DFT results

compound & system & functional & remark & anharmonic frequency (Morse estimate) [1/cm] \\
\hline
hydroxylated α-cristobalite SiO$_{2}$(101) (single silanols, 4.9 OH/nm²) & band of the O-H stretch of weakly hydrogen-bonded OH bonded to Si (the lower in wavenumber of 2 such; 3 modes per cell) at the reacting site before the step O-H* + Si(nPr)(OMe)3 → O-Si(nPr)(OMe)2* + MeOH, 1.6 nm² per periodic cell & r2SCAN+rVV10 & such values missed their lab check in r2SCAN+rVV10; rough for a hydrogen-bonded group & 3499 \\